Simulation summary

Compound  Space group  Case  Method  Minimum optical phonon frequency ω_min at the Γ point (imaginary modes negative) [cm^-1]
CuAuSn  I4/mmm  biaxial ε_∥ = +1.5%, (001) plane  PET-OMAD-S (machine-learned potential)  16.83
Ag2Cu3  R-3m  -  MACE-MPA-0 (machine-learned potential)  71.23